Calculated properties

When the gas-phase dissociative electron attachment e⁻ + Nb(OMe)3 → Nb(OMe)2 + OCH3⁻ is calculated with B2GP-PLYP-D3(BJ)//ωB97X-D3(BJ) (remark: not checked against measurements), the thermochemical threshold energy at 0 K is 2.71 eV. When the gas-phase dissociative ionization e⁻ + AsHPh → AsPh + H⁺ + 2 e⁻ is calculated with ωB97M-V//ωB97X-D3(BJ) (remark: not checked against measurements), the thermochemical threshold energy at 0 K is 16.35 eV. When O-atom loss on electron ionization of gaseous PO2 (products: PO⁺ + O + 2 e⁻) is calculated with ωB97M-V//ωB97X-D3(BJ) (remark: not checked against measurements), the thermochemical threshold energy at 0 K is 13.41 eV. We ran CCSD(T)//ωB97X-D3(BJ) on the gas-phase dissociative ionization e⁻ + Al(EtCp) → Al + EtCp⁺ + 2 e⁻ (remark: not checked against measurements; a ground state's spin is unsure) and found that its thermochemical threshold energy at 0 K is 11.96 eV. When the gas-phase ion-pair formation e⁻ + InH2(NHtBu) → InH(NHtBu)⁺ + H⁻ + e⁻ is calculated with CCSD(T)//ωB97X-D3(BJ) (remark: not checked against measurements), the thermochemical threshold energy at 0 K is 8.56 eV. When the gas-phase ion-pair formation e⁻ + SiF3(OEt) → SiF2(OEt)⁺ + F⁻ + e⁻ is calculated with CCSD(T)//ωB97X-D3(BJ) (remark: not checked against measurements), the thermochemical threshold energy at 0 K is 11.44 eV. When the dissociative attachment process e + GeOCl → O⁻ + GeCl in the gas phase is calculated with B2GP-PLYP-D3(BJ)//ωB97X-D3(BJ) (remark: not checked against measurements), the thermochemical threshold energy at 0 K is 2.49 eV. We ran CCSD(T)//ωB97X-D3(BJ) on the gas-phase dissociative ionization e⁻ + SnMe2I → SnMeI⁺ + CH3 + 2 e⁻ (remark: not checked against measurements) and found that its thermochemical threshold energy at 0 K is 9.66 eV.